volume diffusion of C in fcc Ag; DFT-r2SCAN (remark: this method missed its lab check); activation energy including any defect formation 0.85 eV
diffusion of arsenic atoms along the Σ9 coincidence-site-lattice symmetric tilt boundary (221)[1-10] in fcc copper; RPBE (remark: the same calculation in r2SCAN missed its lab check); activation energy including any defect formation (along [1-10]) 0.75 eV; activation energy including any defect formation (along [11-4]) 0.95 eV; activation energy in the easiest direction minus the bulk's -0.68 eV; activation energy in the easiest direction minus the bulk's, plus the segregation energy -1.02 eV
oxygen migration along a Σ5 [001](310) symmetric tilt grain boundary of bcc-Mo; DFT-PBEsol (remark: the same calculation in r2SCAN missed its lab check); activation energy including any defect formation (along [001]) 0.87 eV; activation energy including any defect formation (along [1-30]) 0.88 eV
O diffusion along the Σ3 (111)[1-10] symmetric tilt grain boundary in fcc Al; DFT-r2SCAN (remark: this method missed its lab check); activation energy including any defect formation (along [1-10]) 0.97 eV; activation energy including any defect formation (along [11-2]) 0.97 eV; activation energy in the easiest direction minus the bulk's -0.26 eV; activation energy in the easiest direction minus the bulk's, plus the segregation energy -0.27 eV
Ru self-diffusion along the (21-31) twin boundary in hcp Ru; RPBE (remark: the same calculation in r2SCAN missed its lab check); activation energy including any defect formation (along [-12-1-3]) 2.14 eV; activation energy including any defect formation (in the plane, perpendicular to [-12-1-3]) 2.14 eV; activation energy in the easiest direction minus the bulk's -2.76 eV
Cr diffusion along the Σ9 (221)[1-10] symmetric tilt grain boundary in fcc Au; RPBE (remark: the same calculation in r2SCAN missed its lab check); activation energy including any defect formation (along [1-10]) 0.84 eV; activation energy including any defect formation (along [11-4]) 0.91 eV